crystal, space group, case, method, remark, result
PtAl2, Fm-3m, "CaF2-type, under uniaxial tensile stress along [110]", r²SCAN, not checked against measurements; in r2SCAN an instability sets in before the peak; the crystal gives way abruptly, engineering tensile strain at the peak stress 21.9 %
pristine (100) surface of TiN, -, "reaction Mo(NMe2)4 → C8H23MoN4* + H* (by C-H scission, on the surface's metal atoms; Mo(NMe2)4 = tetrakis(dimethylamido)molybdenum) at a full inhibitor layer of acetylacetone (enol) (bound by Hacac → C5H7O2* + ½ H2; 3.4 per nm²), lateral cell area: 1.78 nm²", r²SCAN+rVV10, "not checked against measurements; from a constrained structure, not a true saddle; its electronic state is in doubt", "transition-state energy (relative to the separated reactants) 3.04 eV; activation barrier (from the adsorbed state) 3.60 eV; shift of the transition-state energy by the inhibitor (inhibited less uninhibited surface, each at its best site) 6.01 eV"
"GaMe3 adsorbed on hydroxylated monoclinic ZrO2(-111), with 4.5 bridging OH per nm²", -, "coverage 0.75 × 10¹⁴ cm⁻², molecular state", r²SCAN+rVV10, a bond of the surface opens, shortest bond from adsorbate Ga to surface O 2.04 Å; largest change in Ga-C bond length on adsorption 0.036 Å
clean Si(001)-2×1, -, "band of the symmetric Si-H stretch of SiH3 bonded to Si (one mode per cell) at the reacting site after the step SiH4(g) → SiH3* + H* (at the two atoms of one dimer (bare Si and bare Si)), 2.4 nm² cell", rev-vdW-DF2, not checked against measurements; the product may have lower forms, "infrared intensity (per cell, field normal to the surface) 13 km/mol"
amorphous SiO2 with 4.1 Si-CH3 per nm², -, "etch step (*O)2Si(CH3)2 + HF(g) + H2O(g) → (*O)SiF(CH3)2 + *OH + H2O(g) (HF breaking the Si-O back bond, with H2O as the proton's relay), at the Si that starts bonded to O at 1.64, O at 1.65, C at 1.84 and C at 1.85 Å, whose 1.65 Å bond breaks, 1.45 nm² cell", rev-vdW-DF2//r²SCAN+rVV10, r2SCAN+rVV10 missed its lab check on barriers; may include the release of crowding strain; one patch of a glass that a learned potential made; one site of one small amorphous model, transition-state energy (relative to the separated reactants) 0.16 eV; reverse barrier (from the adsorbed products) 0.99 eV
amorphous Si3N4 with 4.3 NH2 and 4.3 NH per nm², -, "reaction [C2F3O2]* + Ru(tmm)(CO)3 → [C2F3O2]Ru(tmm)(CO)2* + CO (Ru(tmm)(CO)3 = tricarbonyl(trimethylenemethane)ruthenium) at a full inhibitor layer of CF3COOH (bound by CF3COOH + NH2* → C2O2F3* + NH3; 3.4 per nm²), less one molecule per cell,, 1.16 nm² cell", ωB97M-V//r²SCAN+rVV10, not checked against measurements; an unconfirmed saddle; its edge-sharing tetrahedra may be unusually reactive; one patch of a glass that a learned potential made; the slab has a lower form, transition-state energy (relative to the separated reactants) 0.95 eV; activation barrier (from the adsorbed state) 1.73 eV
a-InGaZnO (In:Ga:Zn = 5:1:6), -, "O atom (of a hydroxyl; neighbours In at 2.10 Å (which has 4 O), In at 2.26 Å (6 O); H at 0.979 Å; 0.98 Å from the defect) at interstitial H (charge +1; as a hydroxyl; nearest metals Zn at 2.5 Å, Zn at 2.6 Å, In at 2.6 Å, In at 2.6 Å and In at 2.8 Å)", r²SCAN with a full core hole, such values missed their lab check; a learned potential made the glass, shift of the onset of the O K-edge absorption (relative to the same atom without the defect) 1.77 eV; shift of the centroid of the O K-edge absorption (relative to the same atom without the defect) 0.75 eV
B-doped wurtzite GaN with B on 16.7% of cation sites, -, "zero external stress, single Ga40B8N48 SQS cell, lowest-lying free (unconstrained) switching path found, 48-f.u. cell", HSE06 on r²SCAN+rVV10 geometries, -, computed band gap (at the transition state) 3.33 eV
Ga-Zn-O in the amorphous phase (Ga:Zn at. ratio 2:1), -, "Ga atom (bonded to 4 O; 3.31 Å from the defect) at an O vacancy holding one H (charge +1; as H on metal; the missing O was bonded to 2 Ga and 1 Zn; nearest metals Ga at 1.8 Å, Zn at 2.2 Å, Ga at 2.8 Å, Ga at 3.1 Å and Ga at 3.3 Å)", r²SCAN, "not checked against measurements; a learned potential made the glass; without the cell's charged background, about 0.2 eV higher per unit of positive charge; with the core hole its sign may differ", initial-state Ga 1s binding-energy shift (relative to its element's mean in the defect-free film) 0.32 eV; initial-state Ga 1s binding-energy shift (relative to the same atom without the defect) -0.25 eV
amorphous InGaZnO4 with a low mass density of 5.24 g cm⁻³, -, nearest metal to an H on metal at interstitial H (charge -1), LAK ΔSCF on r²SCAN geometries, "not checked against measurements; a learned potential made the glass; without the cell's charged background, about 0.2 eV higher per unit of positive charge; some sites include a lasting rearrangement of the glass; most sites probably have a lower form", "core-level In 3d binding-energy shift (relative to its element's mean in the defect-free film, mean over 10 sites where that is In) -0.25 eV; core-level In 3d binding-energy shift (relative to its element's mean in the defect-free film, lowest of 10 sites where that is In) -0.58 eV; core-level In 3d binding-energy shift (relative to its element's mean in the defect-free film, highest of 10 sites where that is In) 0.41 eV; core-level In 3d binding-energy shift (relative to its element's mean in the defect-free film, mean over the 5 sites where it's bonded to 4 O and 1 H) -0.23 eV; core-level In 3d binding-energy shift (relative to its element's mean in the defect-free film, mean over the 5 sites where it's bonded to 5 O and 1 H) -0.26 eV"
SiO2 on polar 4H-SiC surfaces, -, C atom (bonded to 1 H at 1.08 Å and 3 Si at 1.86 to 1.88 Å; bonded to the added H; 3.9 Å into the 4H-SiC from the interface at the Si face (0001) of 4H-SiC) (the lower in binding energy of 2 such) at a Si vacancy with added 4 H (charge 0; 3.2 Å into the 4H-SiC from the interface at the Si face (0001) of 4H-SiC) in a stack, r²SCAN ΔSCF on HSE06 geometries, atoms' shifts narrowly missed their lab check; one small model of the interface, core-level C 1s binding-energy shift (relative to the mean line inside the 4H-SiC without the defect) 0.07 eV
transition state of the gas-phase abstraction Ru(CH2CHCHCH2)(PhEt) + OH → Ru(cyclo[C(CH2CH2)CHCHCHCHCH])(CH2CHCHCH2) + H2O, -, doublet path; PhEt: ethylbenzene, ωB97X-D3(BJ), -, magnitude of the imaginary frequency 1213 cm-1; total Hirshfeld charge on the first reactant's atoms 0.16 e; net spin population on the first reactant's atoms 0.41
In-Zn-O in the amorphous phase (In:Zn at. ratio 5:1), -, "O atom (bonded to 3 In and 1 Zn; to 3 In without the defect; 2.71 Å from the defect) at interstitial H (charge -1; as H on metal; nearest metals In at 1.9 Å, In at 2.0 Å, In at 2.7 Å, In at 2.9 Å and In at 3.4 Å)", LAK on r²SCAN geometries, such values missed their lab check; a learned potential made the glass; usually not the lowest form at this charge; includes a lasting rearrangement of the glass, quadrupole coupling C_Q of ¹⁷O 3.13 MHz
chd adsorbed on Si-terminated Mo5Si3(110), -, "chd: 1,3-cyclohexadiene", optB88-vdW//rev-vdW-DF2, the same calculation in rev-vdW-DF2 missed its lab check, adsorption energy (negative if bound) -1.77 eV; formation energy (against CH4(g) and H2(g)) 4.73 eV
NiAl, Pm-3m, "isolated 0.74 nm thick (111) slab, 9 atomic layers, Al-terminated on both sides, ordered F adlayer of 7.1 atoms/nm² on the top surface", r²SCAN, -, density of states at the Fermi level (per atom of the conductor) 0.506 states/(eV atom)
gaseous CF3CH=CHF, -, "name: (E)-1,3,3,3-tetrafluoropropene", binary-encounter-Bethe (BEB) theory on Hartree-Fock orbitals with an ωB97M-V threshold, not checked against measurements, electron energy at the peak of the ionization cross section 112 eV
gas-phase dissociative ionization e⁻ + ZnMe(NMe2) → Zn(NMe2) + CH3⁺ + 2 e⁻, -, -, B2GP-PLYP-D3(BJ)//ωB97X-D3(BJ), not checked against measurements, thermochemical threshold energy at 0 K 12.93 eV
baddeleyite-type HfO2, -, "complex formed by the H interstitial and a substitutional In impurity at the Hf site (H_i–In_Hf), charge 0, C1 symmetry, local vibrational mode: the highest of 2, mainly a stretch of O-H", r²SCAN, -, share of the mode's kinetic energy (on the defect's H) 0.94; share of the mode's kinetic energy (on an O 0.97 Å from the defect's H) 0.06
KB6, Pm-3m, cell and coordinates from the r²SCAN meta-GGA, HSE06 + Boltzmann transport with a constant mean free path, the same calculation in r2SCAN missed its lab check, apparent carrier density from the size of the mean Hall coefficient at 295 K 1.83 ×10²² cm⁻³; Hall mobility at 295 K per nm of mean free path 1.94 cm²/(V s)
a-InGaZnO (In:Ga:Zn = 4:2:3), -, "24 Zn atoms, no defects, quench #5", r²SCAN, such values missed their lab check; a learned potential made the glass, mean size of the quadrupole coupling C_Q of ⁶⁷Zn (over all) 20.6 MHz; mean size of the quadrupole coupling C_Q of ⁶⁷Zn (over the 19 bonded to 4 O) 21.1 MHz; mean size of the quadrupole coupling C_Q of ⁶⁷Zn (over the 5 bonded to 5 O) 19.0 MHz
rock-salt TiC, -, substitutional Ir impurity at the Ti site (Ir_Ti), r²SCAN, not checked against measurements, relaxation volume -0.7 Å³; slope of the formation energy with tensile biaxial strain in the (001) plane 16 meV/%; slope of the formation energy with tensile strain under uniaxial stress along [100] 7 meV/%
gaseous SH(OMe), -, name: hydrido(methoxo)sulfur, ωB97M-V//ωB97X-D3(BJ), not checked against measurements; spin-contaminated, anion vertical detachment energy 2.30 eV
gaseous Sn(acac)⁺, -, "singlet, cation of: (acetylacetonato)tin", ωB97X-D3(BJ), -, Hirshfeld charge on the Sn atom 0.83 e; Hirshfeld charge on the acetylacetonato ligand 0.17 e
an interstitial O2 molecule in amorphous In-Ga oxide (In:Ga = 1:1), -, "at a site beside a void where it rests at charge 0 as a triplet O2 molecule, with O bonded to no metal, and O bonded to no metal", HSE06 (relaxed in HSE06), "a learned potential made the glass; not checked against measurements, and a related check on crystals missed; one site in one model", effective correlation energy U 0.59 eV